Calculated properties

[DFT-r2SCAN] tetragonal Ni2AuIn2 (space group P4/mbm), Pb-for-In substitution, 1 in every 12 substituted: cell length a = 6.918 angstrom, lattice parameter c = 3.373 angstrom, average distance from the dopant site to its 6 nearest neighbors = 2.648 angstrom, ΔV_atom/V_atom = 0.840 %
[DFT-r2SCAN] tetragonal Pd6CuBi (space group P4/mmm), Pb-for-Bi substitution, 1 in every 4 substituted: cell length a = 4.037 angstrom, lattice parameter c = 7.680 angstrom, average distance from the dopant site to its 12 nearest neighbors = 2.861 angstrom, ΔV_atom/V_atom = -0.272 %
[DFT-r2SCAN] monoclinic In8P3Sb5 (space group Cm): cell length a = 14.82 angstrom, length of lattice vector b = 4.463 angstrom, lattice parameter c = 15.46 angstrom, crystal density = 5.344 g/cm³, mean distance to the closest neighbouring atom = 2.663 angstrom, lattice parameter β (conventional cell) = 100.1 °
[DFT-r2SCAN] B2 CoAl (space group Pm-3m), Ni-for-Co substitution, 1 in every 16 substituted: cell length a = 2.826 angstrom, average distance from the dopant site to its 8 nearest neighbors = 2.460 angstrom, ΔV_atom/V_atom = 0.312 %
[DFT-HSE06] hexagonal Ba4Ta2O9 (space group P63/m), H-for-O substitution (5-fold site), 1 in every 18 substituted: cell length a = 6.107 angstrom, lattice parameter c = 16.19 angstrom, average distance from the dopant site to its 2 nearest neighbors = 2.153 angstrom, ΔV_atom/V_atom = -0.874 %
[DFT-r2SCAN] tetragonal TaRu2Rh (space group P4/mmm): cell length a = 3.853 angstrom, lattice parameter c = 3.899 angstrom
[DFT-PBEsol] orthorhombic La5Si2Sb (space group Fmmm): cell length a = 11.33 angstrom, length of lattice vector b = 11.35 angstrom, lattice parameter c = 14.09 angstrom
[DFT-r2SCAN] rhombohedral Sc4RhPd2In (space group R-3m): cell length a = 4.731 angstrom, lattice parameter c = 23.11 angstrom